With rev-vdW-DF2//r2SCAN+rVV10, we obtain for the reaction C-H* + MoO2Cl2 → C-MoO2Cl* + HCl (ligand exchange on a hydrogen-ended surface) on diamond(111), with one H on each top C atom (0.88 nm² cell) (remark: not checked against measurements) an adsorption energy of the reactant before it reacts (negative values mean binding) of -0.34 eV, an energy change on going from the separated reactants to the separated products of 1.70 eV, a pre-desorption reaction energy, from separated reactants to adsorbed products of 1.41 eV and an energy cost of desorbing the gaseous product from the surface of 0.28 eV.
With RPBE//r2SCAN+rVV10, we obtain for the reaction SbCl3(g) → SbCl2* + Cl* (dissociative adsorption; the two halves go to the two atoms of one dimer) at whichever two nearby dimer atoms give the lowest path (bare Si and bare Si) on bare Si(001)-2×1 surface (2.36 nm² cell) (remark: not checked against measurements) an adsorption energy of the reactant before it reacts (negative values mean binding) of 0.03 eV and a reaction energy ΔE, separated reactants → product of -1.94 eV.
With r2SCAN+rVV10, we obtain for the etch step (*N)2(*NH)Si(OH) + H2O(g) → (*N)(*NH)Si(OH)2 + *NH (H2O breaking the Si-N back bond (to *N)) on (0001)-oriented β-Si₃N₄ covered by OH and NH species at respective areal densities of 6.0 and 6.0 per nm² (1.50 nm² cell) (remark: not checked against measurements; the surface is metastable, as it has a lower form) a ΔE_ads prior to reaction (< 0 when bound) of -0.64 eV, a ΔE (separated reactants → product) of 0.49 eV and a reaction energy from separated reactants to product at the most favorable site found of -0.04 eV.
With ωB97M-V//r2SCAN+rVV10, we obtain for the reaction SiHCl3(g) → SiCl3* + H* (dissociative adsorption) at the two atoms of one dimer (bare Ge and bare Ge) on 2×1-reconstructed Si(001), otherwise H-terminated (2.36 nm² cell) (remark: not checked against measurements) an adsorption energy of the reactant before it reacts (negative values mean binding) of -0.45 eV and a reaction energy ΔE, separated reactants → product of -2.17 eV.
Calculations on the reaction RuCp2 → Ru(C5H5)* + C5H5* (dissociative adsorption) on clean W(110) (1.13 nm² cell) with r2SCAN+rVV10 (remark: not checked against measurements) yield an adsorption energy of the reactant before it reacts (negative values mean binding) of -1.20 eV and a reaction energy ΔE, separated reactants → product of -5.02 eV.
With r2SCAN+rVV10, we obtain for the reaction O-Hf(NEt2)3* + NH3 → O-Hf(NH2)(NEt2)2* + HNEt2 (co-reactant's ligand exchange; following O-H* + Hf(NEt2)4 → O-Hf(NEt2)3* + HNEt2; the grafted Hf is bonded to one O and one OH of the surface) on α-cristobalite SiO₂(101) terminated by 4.9 non-geminal single silanol groups per nm² (1.63 nm² cell) (remark: not checked against measurements) an adsorption energy of the reactant before it reacts (negative values mean binding) of -0.73 eV, an energy change on going from the separated reactants to the separated products of 0.33 eV, an E(separated products, best site found) − E(separated reactants) of -0.03 eV, a pre-desorption reaction energy, from separated reactants to adsorbed products of -0.12 eV and an energy cost of desorbing the gaseous product from the surface of 0.45 eV.
Calculations on the ligand transfer F* + Si(CH3)3(NMe2) → NMe2* + SiF(CH3)3, which hands NMe2 to a top In atom (originally bonded to 3 O and 3 F) on F-covered bixbyite In₂O₃(111) with 3.4 F atoms per nm² (1.78 nm² cell) with RPBE//r2SCAN+rVV10 (remark: not checked against measurements) yield a ΔE_ads before reaction (negative if bound) of 0.55 eV, an energy of the adsorbed product state with respect to the separated reactants of 1.78 eV and a ΔE_rxn (separated reactants → separated products, lowest-energy surface configuration found) of 0.12 eV.
With r2SCAN+rVV10, we obtain for the reaction Ni(CO)4 → Ni(CO)3* + CO* (dissociative adsorption) on bare Ir(111) (1.02 nm² cell) (remark: not checked against measurements) an adsorption energy of the reactant before it reacts (negative values mean binding) of -4.02 eV and a reaction energy ΔE, separated reactants → product of -4.48 eV.
With RPBE//r2SCAN+rVV10, we obtain for the ligand transfer O* + SOCl2 → O-SOCl* + Cl*, which hands Cl to a top Sn atom (originally bonded to 5 O) on uncovered (110) surface of SnO₂ in the rutile structure (1.29 nm² cell) (remark: not checked against measurements; sensitive to the slab's thickness) a ΔE_ads before reaction (negative if bound) of 0.00 eV and a ΔE_rxn (separated reactants → product) of -1.16 eV.
With rev-vdW-DF2//r2SCAN+rVV10, we obtain for the reaction C2H4(g) → C2H4* (addition to dangling bonds; one C atom bonds to each site) at the two atoms of one dimer (bare Ge and bare Ge) on 2×1-reconstructed Ge(001), otherwise H-terminated (2.56 nm² cell) (remark: not checked against measurements) an adsorption energy of the reactant before it reacts (negative values mean binding) of -0.57 eV and a reaction energy ΔE, separated reactants → product of -1.15 eV.
With RPBE//r2SCAN+rVV10, we obtain for the ligand transfer F* + Al(CH3)3 → CH3* + AlF(CH3)2, which hands CH3 to a top Ca atom (originally bonded to 7 F) on (111) surface of CaF₂ (1.52 nm² cell) (remark: not checked against measurements) a ΔE_ads before reaction (negative if bound) of -0.29 eV.
Calculations on the reaction SiH4(g) → SiH3* + H* (dissociative adsorption) at two neighbouring atoms of a step's edge (bare Si and bare Si) on otherwise hydrogen-covered (000-1) face of 4H-SiC with bilayer steps (2.62 nm² cell) with RPBE//r2SCAN+rVV10 (remark: not checked against measurements; a structure isn't fully relaxed; its electronic state is in doubt) yield an adsorption energy of the reactant before it reacts (negative values mean binding) of 0.08 eV and a reaction energy ΔE, separated reactants → product of -2.30 eV.
Calculations on the etch step CF3I(g) → CF3 (on 1 Hf and 1 O) + I (on 1 Hf) (CF3I breaking its C-I bond) on adsorbate-free amorphous HfO₂ (1.19 nm² cell) with RPBE//r2SCAN+rVV10 (remark: not checked against measurements; one patch of a glass that a learned potential made) yield a ΔE_ads before reaction (negative if bound) of -0.02 eV and a ΔE_rxn (separated reactants → product) of -0.59 eV.
With RPBE//r2SCAN+rVV10, we obtain for the ligand transfer F* + SiCl(CH3)3 → Cl* + SiF(CH3)3, which hands Cl to a top Zn atom (originally bonded to 4 F and 1 O) on fluorinated wurtzite ZnO(10-10) with 11.9 F/nm² (1.34 nm² cell) (remark: not checked against measurements; the surface is metastable, as it has a lower form) a ΔE_ads before reaction (negative if bound) of 0.49 eV, an energy change of reaction, separated reactants to products after desorption of -0.77 eV, an energy of the adsorbed product state with respect to the separated reactants of 0.33 eV and a desorption energy of the gaseous reaction product of -1.09 eV.
With RPBE//r2SCAN+rVV10, we obtain for the reaction O-H* + SiH2(NEt2)2 → O-SiH2(NEt2)* + HNEt2 (first ligand exchange) on hydroxylated α-Al2O3(0001), with 15.3 bridging OH per nm² (1.37 nm² cell) (remark: not checked against measurements) an adsorption energy of the reactant before it reacts (negative values mean binding) of 0.39 eV, an energy change on going from the separated reactants to the separated products of 0.04 eV, an E(separated products, best site found) − E(separated reactants) of -0.28 eV, a pre-desorption reaction energy, from separated reactants to adsorbed products of 0.37 eV and an energy cost of desorbing the gaseous product from the surface of -0.33 eV.
Calculations on the ligand transfer F* + GaCl3 → Cl* + GaFCl2, which hands Cl to the added Al atom (originally bonded to 5 F) on AlF₃/α-AlF₃(01-12) with one AlF₃ unit added (1.92 nm² cell) with r2SCAN+rVV10 (remark: not checked against measurements) yield a ΔE_ads before reaction (negative if bound) of -2.02 eV, an energy change of reaction, separated reactants to products after desorption of 0.66 eV, an energy of the adsorbed product state with respect to the separated reactants of -1.00 eV and a desorption energy of the gaseous reaction product of 1.66 eV.
Calculations on the reaction O-H* + MoO2Cl2 → O-MoO2Cl* + HCl (first ligand exchange) on hydroxylated bixbyite Y2O3(111), with 3.1 bridging OH per nm² (1.94 nm² cell) with RPBE//r2SCAN+rVV10 (remark: not checked against measurements) yield an adsorption energy of the reactant before it reacts (negative values mean binding) of -1.33 eV, an energy change on going from the separated reactants to the separated products of -0.40 eV, an E(separated products, best site found) − E(separated reactants) of -0.68 eV, a pre-desorption reaction energy, from separated reactants to adsorbed products of -0.47 eV and an energy cost of desorbing the gaseous product from the surface of 0.08 eV.
With rev-vdW-DF2//r2SCAN+rVV10, we obtain for the reaction SiH4(g) + H* → SiH3* + H2(g) (exchange with a surface group; the molecule's Si atom gives one of its own H atoms to the leaving group, and takes the surface's) at a surface In atom on H-covered InN(0001) (H on three top atoms in four, 1.30 nm² cell) (remark: not checked against measurements) an adsorption energy of the reactant before it reacts (negative values mean binding) of -0.44 eV, an energy change on going from the separated reactants to the separated products of -0.38 eV, a pre-desorption reaction energy, from separated reactants to adsorbed products of -0.50 eV and an energy cost of desorbing the gaseous product from the surface of 0.13 eV.
With RPBE//r2SCAN+rVV10, we obtain for the etch step CH3F(g) → CH3 (on 1 O) + F (on 1 Zr) (CH3F breaking its C-F bond) on clean (-111)-oriented slab of monoclinic ZrO₂ (1.33 nm² cell) (remark: not checked against measurements) a ΔE_ads before reaction (negative if bound) of -0.11 eV and a ΔE_rxn (separated reactants → product) of -1.18 eV.
With HSE06-D3(BJ)//r2SCAN+rVV10, we obtain for the ligand transfer O* + NbF5 → O-NbF4* + F*, which hands F to a top Ti atom (originally bonded to 5 O) on uncovered (110) surface of TiO₂ in the rutile structure (1.15 nm² cell) (remark: not checked against measurements; sensitive to the slab's thickness) a ΔE_ads before reaction (negative if bound) of -1.96 eV, a ΔE_rxn (separated reactants → product) of -2.09 eV and a reaction energy from the separated reactants to the product, at the best site found of -2.89 eV.
Calculations on the etch step HBr(g) → Br (on 3 Mo) + H (on 1 O) (HBr splitting its H-Br bond, starting over Mo and O) on Mo(110), with half a layer of O in threefold hollows (2×1) (1.12 nm² cell) with rev-vdW-DF2//r2SCAN+rVV10 (remark: not checked against measurements) yield a ΔE_ads before reaction (negative if bound) of -0.41 eV and a ΔE_rxn (separated reactants → product) of -1.43 eV.
With rev-vdW-DF2//r2SCAN+rVV10, we obtain for the etch step HBr(g) → Br (on 1 Ga) + H (on 1 OH) (HBr splitting its H-Br bond, starting over Ga and O) on hydroxylated β-Ga2O3(010), with 5.8 terminal OH and 5.8 bridging OH per nm² (1.37 nm² cell) (remark: not checked against measurements) a ΔE_ads prior to reaction (< 0 when bound) of -0.29 eV, a ΔE (separated reactants → product) of -1.11 eV and an energy of the same dissociation (from the separated reactants to its lowest product found, which may be bonded otherwise than in the equation) of -1.25 eV.
Calculations on the reaction NH3(g) + Cl* → NH2* + HCl(g) (exchange with a surface group; the molecule's H atom bonds to the surface group's Cl atom, and the rest of the molecule stays on the surface) at a surface Ga atom on H-terminated GaN(0001) apart from the reaction site (H on three top atoms in four, a neighbouring Ga bears H, 1.05 nm² cell) with r2SCAN+rVV10 (remark: not checked against measurements) yield an adsorption energy of the reactant before it reacts (negative values mean binding) of -2.17 eV and an energy change on going from the separated reactants to the separated products of 0.72 eV.